First-principles data

r2SCAN ΔSCF gives a Pb-on-Si substitution in β-silicon nitride (charge 0, atom: N with 2 Si at 1.69 Å and 1 Pb at 2.04 Å, 2.0 Å from the defect) (remark: such values missed their lab check) a N 1s XPS chemical shift vs. the equivalent site in the defect-free crystal of -0.47 eV, a N 1s binding energy minus its site-averaged value in the defect-free lattice of -0.37 eV, a N 1s initial-state CLS vs. the equivalent site in defect-free bulk of -0.03 eV and a final-state relaxation contribution to the N 1s BE shift from the perfect-lattice value at the same site of -0.44 eV.
r2SCAN ΔSCF on r2SCAN+rVV10 geometries predicts that an N atom (in C6H14N; bonded to 2 C, and to 2 Mo of the surface) of the adsorbed product of the step SiH3(NiPr2) → SiH3* + NiPr2* on clean Mo(110) (coverage 0.89 per nm²) (remark: not checked against measurements; the product may have lower forms) has a vacuum-referenced N 1s BE shift (adsorbate-free substrate's work function added) from the gas-phase SiH3(NiPr2) value for N with bonds to 2 C and Si of -0.86 eV, an initial-state part of the N 1s shift (relative to N bonded to 2 C and Si in gaseous SiH3(NiPr2), after adding the adsorbate-free surface's work function) of 1.96 eV and a final-state (screening) part of the N 1s shift (relative to N bonded to 2 C and Si in gaseous SiH3(NiPr2), after adding the adsorbate-free surface's work function) of -2.82 eV.